Computed values

1. Fr2CdH4 (I4/mmm): SOGGA volume 19.8 Å³ per atom